First-principles data

At the RPBE//r²SCAN+rVV10 level, the etch step (*N)2SiF2 + HF(g) + H2O(g) → (*N)SiF3 + *NH + H2O(g) (HF breaking the Si-N back bond, with H2O as the proton's relay; once the site has reacted with 1 HF; the site also has a dative bond to *NH2) on β-Si₃N₄(0001) with a mixed termination of 6.0 OH nm⁻² and 6.0 NH nm⁻² (in-plane cell area of 1.50 nm²) (remark: not checked against measurements; other bonds change too; the surface is metastable, as it has a lower form) shows a net energy change from separated reactants to separated products at the best site located of -1.78 eV.

According to optB88-vdW//rev-vdW-DF2, the reaction RhCp(CO)2* + O* → RhCp(CO)* + CO2* on Rh(100) (remark: this method puts whole depositions too far uphill; an adsorbate's ring lies on the surface, and has nearly left its metal; a ligand is bound by another atom than usual) has a surface reaction energy ΔE, each adsorbate in its own cell of 0.32 eV.

At the rev-vdW-DF2 level, the reaction iPr-amd* → CH3CH(CH3)NC(CH3)NC(CH3)CH3* + H* on Al-terminated NiAl(100) (iPr-amd: N,N'-diisopropylacetamidinate) (remark: not checked against measurements) shows a surface reaction energy ΔE, each adsorbate in its own cell of -0.14 eV.

According to PBE0-D3(BJ) on r²SCAN+rVV10 geometries, the reaction La-O + HBr → La-Br + H-O of one molecule with one La-O bond in La₂Si₂O₇ glass (single site chosen for a low-energy product: bond length 2.64 Å, La under attack bound to 9 O, departing O bound to 3 La with angles of 95° and 138° to that bond) (remark: the same calculation in r2SCAN+rVV10 missed its lab check on reaction energies; a learned potential made the glass; other bonds change too; the search is unsure in glasses with a metal; the molecule falls apart with no barrier; the attacked bond doesn't fully break) has an energy of the product minus that of the free molecule plus the empty glass of -2.04 eV.

At the r²SCAN+rVV10//rev-vdW-DF2 level, CH₂C* → CHC* + H* on the Sc/Si-terminated ScSi(010) surface (lattice constants c < a < b) (remark: not checked against measurements) shows a surface reaction energy ΔE, each adsorbate in its own cell of 0.18 eV.

At the RPBE//r²SCAN+rVV10 level, the reaction WCl4* → WCl3* + Cl* (further dissociation; following WCl5 → WCl4* + Cl*; the grafted W is bonded to four Ir of the surface) on bare Ir(111) facet (surface supercell of 1.02 nm²) (remark: not checked against measurements) shows an energy of the products relative to the reactants of -0.06 eV and an energy of reaction to the product, lowest-energy site found of -0.05 eV.

At the HSE06-D3(BJ)//r²SCAN+rVV10 level, the reaction Zn-O-H* + SiH(NMe2)3 → Zn-O-SiH(NMe2)2* + HNMe2 (next cycle's ligand exchange; following O-H* + ZnMe2 → O-ZnMe* + CH4 and then O-ZnMe* + H2O → O-Zn(OH)* + CH4; the grafted Zn is bonded to one O and one OH of the surface) on (101) surface of α-cristobalite SiO₂ with 4.9 Q³ silanols per nm² (simulation cell of area 1.63 nm²) (remark: not checked against measurements; the reference surface relaxed to a lower form) shows a final-state energy with the by-product desorbed, referenced to the isolated reactants of -0.71 eV and a net energy change from isolated reactants to isolated products at the most favorable site examined of -0.95 eV.

At the rev-vdW-DF2 level, the reaction Al(CH₃)ClI* → Al(CH₃)I* + Cl* on Al-terminated D023-ZrAl₃(110) (remark: this method puts whole depositions too far uphill) shows a surface reaction energy ΔE, each adsorbate in its own cell of -0.04 eV.

According to rev-vdW-DF2, the elementary step SiH₃CH₃* → SiH₂CH₃* + H* on the Si termination of C54-TiSi₂(111) at 8.8 nm⁻² Si precoverage (A = 1.36 nm²) (remark: not checked against measurements) has a surface reaction energy ΔE, each adsorbate in its own cell of -0.61 eV.

At the rev-vdW-DF2 level, the surface reaction H₂(ad) → 2 H(ad) on Mo(110) with coadsorbed NH (12.5 nm⁻²) (A = 1.12 nm²) (remark: not checked against measurements) shows a surface reaction energy ΔE, each adsorbate in its own cell of -0.69 eV.

According to optB88-vdW//rev-vdW-DF2, the reaction SiH₂Cl₂* → SiHCl₂* + H* on Si-terminated Mo₃Si(110) precovered with 3.7 N(CH₃)₂ per nm² (A = 1.35 nm²) (remark: not checked against measurements; the layer rearranges into a higher form than its reference, and a lower one may exist; the search may have missed a lower arrangement of the layer) has a surface reaction energy ΔE, each adsorbate in its own cell of 0.24 eV.

According to r²SCAN+rVV10//rev-vdW-DF2, the reaction TiO(CH3CH(CH3)O)* → Ti(CH3CH(CH3)O)* + O* on N/Ti-terminated TiN(100) (remark: this method puts whole depositions too far uphill) has a surface reaction energy ΔE, each adsorbate in its own cell of 2.33 eV.

According to ωB97M-V//r²SCAN+rVV10, the reaction Al(CH3)2* → AlCH3* + CH3* (decomposition of an adsorbed fragment; the group's CH3 moves to a surface In atom that is bonded to its site, and its Al atom bonds to a surface P atom that is two bonds from its site) at two bonded surface atoms (In-CH3 and P-Al(CH3)2) on otherwise clean (110)-oriented InP surface (surface supercell of 1.47 nm²) (remark: not checked against measurements; the initial surface has a lower form; the surface rearranged as it relaxed) has an energy of the products relative to the reactants of 0.34 eV.

According to rev-vdW-DF2, the formation of acac* and Si(CH₃)₃* from Si(CH₃)₃(OC(CH₃)(CHC(CH₃)(O)))* on the (111) surface of platinum (acac: acetylacetonate) (remark: not checked against measurements) has a surface reaction energy ΔE, each adsorbate in its own cell of 0.02 eV.

According to rev-vdW-DF2, the reaction HCOOH* → HCO* + OH* on Ru(0001) precovered with 1.9 (MeCp) per nm² (1.59 nm² cell) (remark: not checked against measurements; an adsorbed state may be short-lived) has a surface reaction energy ΔE, each adsorbate in its own cell of -0.63 eV.

At the RPBE//rev-vdW-DF2 level, the reaction SiI* + H* → HI* + Si* on Mo/Si-terminated tetragonal MoSi2(110) (remark: not checked against measurements) shows a surface reaction energy ΔE, each adsorbate in its own cell of 0.78 eV.

At the r²SCAN+rVV10//rev-vdW-DF2 level, the reaction CH3CHCHC* → CH2CHCHC* + H* on Co(0001) (remark: not checked against measurements) shows a surface reaction energy ΔE, each adsorbate in its own cell of -0.16 eV.

At the r²SCAN+rVV10 level, the reaction Y-O + H2 → Y-H + H-O of one molecule with one Y-O bond in Y₂O₃ glass (search over bonds of this kind, lowest result) (remark: this method missed its lab check on reaction energies; a learned potential made the glass; the search is unsure in glasses with a metal; the attacked bond doesn't fully break) shows an energy of the product minus that of the free molecule plus the empty glass of -0.11 eV.

According to HSE06-D3(BJ)//r²SCAN+rVV10, the reaction OH* + HCOOH → O2CH* + H2O (surface group's replacement) on hydroxylated wurtzite ZnO(0001) surface with a bridging OH density of 5.6 nm⁻² (surface supercell of 1.08 nm²) (remark: not checked against measurements; the polar slab has an unscreened field; the product isn't quite the equation's) has an energy change on going from the separated reactants to the separated products of -1.09 eV, an energy of the adsorbed products relative to the separated reactants, before desorption of -2.22 eV and an energy of desorption of the gaseous product of 1.13 eV.

According to RPBE//rev-vdW-DF2, the reaction CO* → C* + O* on Si-terminated NiSi₂(111) precovered with 15.6 Si per nm² (A = 1.15 nm²) (remark: not checked against measurements; the surface itself rearranges; an adsorbed state may be short-lived) has a surface reaction energy ΔE, each adsorbate in its own cell of 0.33 eV.

At the RPBE//rev-vdW-DF2 level, the reaction Al(CH3)(Cp)* → Al(Cp)* + CH3* on Al/Cu-terminated η2-CuAl(001) (axes b < c < a) (remark: this method puts whole depositions too far uphill) shows a surface reaction energy ΔE, each adsorbate in its own cell of -0.55 eV.

At the optB88-vdW//rev-vdW-DF2 level, the formation of TaBr₄* and an adsorbed nitrogen atom from TaNBr₄* on nitrogen-terminated ε-TaN(101̄1) (remark: this method puts whole depositions too far uphill) shows a surface reaction energy ΔE, each adsorbate in its own cell of 0.32 eV.

According to r²SCAN+rVV10//rev-vdW-DF2, the reaction Hf(CH3O)(MeCp)2(CH3)* + H* → Hf(CH3O)(MeCp)2* + CH4* on Si-terminated HfSi(210) (axes b < c < a) (remark: this method puts whole depositions too far uphill) has a surface reaction energy ΔE, each adsorbate in its own cell of -0.87 eV.

At the optB88-vdW//rev-vdW-DF2 level, CH₂C(C)CH(ads) → CH₂CC(ads) + CH(ads) on Al/Cu-terminated θ CuAl₂(101) (remark: not checked against measurements) shows a surface reaction energy ΔE, each adsorbate in its own cell of 0.66 eV.